Simulation summary

| formula | theory | volume added by the dopant [Å³] | energy left once the dopant is taken out [eV] | volume change left once the dopant is taken out, in size [Å³] |
|---|---|---|---|---|
| substitutional B on Si site 4 (3 Ti and 3 Si neighbors) in layer 2 of the a-Ti₀.₅₀Si₀.₅₀/Si interface (sample 14) | r²SCAN | -10.5 | 0.00040 | 0.31 |